Calculations on Si2H6 adsorbed on H/Ge(100)-(2×1) at one H per dimer atom (supercell area of 1.28 nm²) with ωB97M-V//r²SCAN+rVV10 (remark: not checked against measurements) yield a non-dissociative adsorption energy (negative if bound) of -0.51 eV. With optB88-vdW//r²SCAN+rVV10, we obtain for MoCl5 adsorbed on a full inhibitor layer of butanal (bound by butanal → C4H7O* + ½ H2; 5.4 per nm²) on bare platinum(111) (supercell area of 1.67 nm²) (remark: not checked against measurements; the adsorbed precursor is ionized, so this holds only at about one per cell; the reference layer relaxed to a lower form) a non-dissociative adsorption energy (negative if bound) of -1.02 eV. With rev-vdW-DF2//r²SCAN+rVV10, we obtain for bis(N,N'-diisopropylacetamidinato)manganese adsorbed on a full inhibitor layer of (dimethylamino)trimethylsilane (bound by SiMe3(NMe2) + H* → SiC3H9* + C2H7N; 2.8 per nm²) on amorphous SiO2 with 4.1×10¹⁴ OH/cm² (supercell area of 1.45 nm²) (remark: not checked against measurements; one patch of a glass that a learned potential made; the slab has a lower form) a non-dissociative adsorption energy (negative if bound) of -0.76 eV. With rev-vdW-DF2//r²SCAN+rVV10, we obtain for HfCl4 adsorbed on a full inhibitor layer of butylphosphonic acid (bound by BuPO3H2 + OH* → PC4H10O3* + H2O; 1.4 per nm²), less one molecule per cell, on amorphous WO3 with an OH density of 4.1 nm⁻², as a model of native W oxide (supercell area of 1.46 nm²) (remark: not checked against measurements; one patch of a glass that a learned potential made) a non-dissociative adsorption energy (negative if bound) of -0.92 eV. With rev-vdW-DF2//r²SCAN+rVV10, we obtain for tetrakis(dimethylamido)hafnium adsorbed on a full inhibitor layer of dichlorodimethylsilane (bound by SiMe2Cl2 + H* → SiC2H6Cl* + HCl; 3.3 per nm²), less one molecule per cell, on amorphous HfO2 with 6.7 OH per nm² (1.19 nm² cell) (remark: not checked against measurements; one patch of a glass that a learned potential made) a non-dissociative adsorption energy (negative if bound) of -0.61 eV. Calculations on tricarbonyl(trimethylenemethane)ruthenium adsorbed on a full inhibitor layer of acetone (bound by acetone → C3H5O* + ½ H2; 3.4 per nm²) on TiN(100) (clean surface) (supercell area of 1.78 nm²) with optB88-vdW//r²SCAN+rVV10 (remark: not checked against measurements; its electronic state is in doubt) yield a non-dissociative adsorption energy (negative if bound) of -0.67 eV. With rev-vdW-DF2//r²SCAN+rVV10, we obtain for bis(ethylcyclopentadienyl)ruthenium adsorbed on a full inhibitor layer of phenylphosphonic acid (bound by PhPO3H2 → PC6H6O3* + ½ H2; 1.9 per nm²), less one molecule per cell, on bare ruthenium(0001) (supercell area of 1.57 nm²) (remark: not checked against measurements) a non-dissociative adsorption energy (negative if bound) of -1.06 eV. With rev-vdW-DF2//r²SCAN+rVV10, we obtain for H2 adsorbed on AlN(0001), with NH2 on three in four of the top Al atoms and NH3 on the rest, carrying the product of Ru(C6H6)(chd) → Ru(C6H6)* + chd (supercell area of 1.00 nm²) (remark: not checked against measurements; its electronic state is in doubt; the polar slab has an unscreened field; the precursor's own reaction is doubtful; the reference surface relaxed to a lower form) a non-dissociative adsorption energy (negative if bound) of -0.07 eV. With rev-vdW-DF2//r²SCAN+rVV10, we obtain for dimethylbis(methylcyclopentadienyl)hafnium adsorbed on a full inhibitor layer of butanethiol (bound by BuSH → C4H9S* + ½ H2; 6.1 per nm²), less one molecule per cell, on bare Cu(111) (1.48 nm² cell) (remark: not checked against measurements) a non-dissociative adsorption energy (negative if bound) of -0.55 eV. With optB88-vdW//r²SCAN+rVV10, we obtain for H2 adsorbed on a full inhibitor layer of ethanethiol (bound by EtSH → C2H5S* + ½ H2; 6.1 per nm²) on bare tungsten(110) (supercell area of 1.48 nm²) (remark: r2SCAN+rVV10 missed its lab check on layers' densities and losses) a non-dissociative adsorption energy (negative if bound) of -0.06 eV. Calculations on triisobutylaluminium adsorbed on a full inhibitor layer of (dimethylamino)trimethylsilane (bound by SiMe3(NMe2) → SiC5H14N* + ½ H2; 2.0 per nm²), less one molecule per cell, on bare molybdenum(110) (supercell area of 1.54 nm²) with rev-vdW-DF2//r²SCAN+rVV10 (remark: not checked against measurements) yield a non-dissociative adsorption energy (negative if bound) of -1.90 eV. With optB88-vdW//r²SCAN+rVV10, we obtain for tricarbonyl(trimethylenemethane)ruthenium adsorbed on a full inhibitor layer of aniline (bound by aniline + OH* → C6H6N* + H2O; 3.6 per nm²), less one molecule per cell, on native cobalt oxide, modelled as wurtzite CoO(0001) with 5.7 bridging OH/nm² (supercell area of 1.40 nm²) (remark: not checked against measurements; this method nearly closes the oxide's gap) a non-dissociative adsorption energy (negative if bound) of -0.80 eV. Calculations on MoCl5 adsorbed on Si0.5Ge0.5(100)-(2×1):H (1 H per dimer atom) (supercell area of 1.22 nm²) with rev-vdW-DF2//r²SCAN+rVV10 (remark: not checked against measurements; one random arrangement of the alloy) yield a non-dissociative adsorption energy (negative if bound) of -0.80 eV. Calculations on MoCl5 adsorbed on a full inhibitor layer of pinacolborane (bound by HBpin + H* → BC6H12O2* + H2; 2.7 per nm²) on amorphous Al2O3 with 7.2 OH per nm² (1.11 nm² cell) with rev-vdW-DF2//r²SCAN+rVV10 (remark: not checked against measurements; one patch of a glass that a learned potential made; the slab has a lower form) yield a non-dissociative adsorption energy (negative if bound) of -0.61 eV. With optB88-vdW//r²SCAN+rVV10, we obtain for bis(tert-butylimido)bis(dimethylamido)molybdenum adsorbed on bare cobalt(0001) (supercell area of 1.47 nm²) (remark: not checked against measurements) a non-dissociative adsorption energy (negative if bound) of -2.33 eV. Calculations on HfCl4 adsorbed on a full inhibitor layer of butanethiol (bound by BuSH + OH* → C4H9S* + H2O; 5.5 per nm²), less one molecule per cell, on hydroxylated (0001) face of hexagonal wurtzite ZnO with OH in bridging positions at 5.6 groups per nm² (supercell area of 1.44 nm²) with HSE06-D3(BJ)//r²SCAN+rVV10 (remark: not checked against measurements; includes a rearrangement of the surface; the polar slab has an unscreened field) yield a non-dissociative adsorption energy (negative if bound) of -1.00 eV. With r²SCAN+rVV10, we obtain for HfCl4 adsorbed on a full inhibitor layer of butanethiol (bound by BuSH + OH* → C4H9S* + H2O; 3.8 per nm²) on disordered RuO2 layer on Ru(0001), with 3.8 OH per nm² (a model of ruthenium's native oxide) (1.57 nm² cell) (remark: not checked against measurements; includes a rearrangement of the surface; one patch of a glass that a learned potential made) a non-dissociative adsorption energy (negative if bound) of -1.42 eV. With rev-vdW-DF2//r²SCAN+rVV10, we obtain for H2O adsorbed on a full inhibitor layer of butyltrihydroxysilane (bound by Si(nBu)(OH)3 + NH2* → SiC4H11O3* + NH3; 3.4 per nm²) on amorphous Si3N4 with surface densities of 4.3 NH2 and 4.3 NH per nm² (supercell area of 1.16 nm²) (remark: r2SCAN+rVV10 missed its lab check on layers' densities and losses; one patch of a glass that a learned potential made; the slab has a lower form) a non-dissociative adsorption energy (negative if bound) of -0.49 eV. Calculations on MoCl5 adsorbed on a full inhibitor layer of butylphosphonic acid (bound by BuPO3H2 → PC4H10O3* + ½ H2; 5.2 per nm²), less one molecule per cell, on clean c-TaN(100), distorted (supercell area of 1.54 nm²) with optB88-vdW//r²SCAN+rVV10 (remark: not checked against measurements; its electronic state is in doubt; the adsorbed precursor is ionized, so this holds only at about one per cell; the ideal slab's distortion is peculiar to this cell; the reference layer relaxed to a lower form) yield a non-dissociative adsorption energy (negative if bound) of -2.28 eV. With r²SCAN+rVV10, we obtain for tetrakis(dimethylamido)hafnium adsorbed on a full inhibitor layer of butanethiol (bound by BuSH → C4H9S* + H*; 4.4 per nm²) on NiSi(010) without adsorbates, in the Pnma convention that takes b as the shortest axis (supercell area of 1.13 nm²) (remark: not checked against measurements; crowded by its periodic images; the slab has a lower form) a non-dissociative adsorption energy (negative if bound) of -0.77 eV.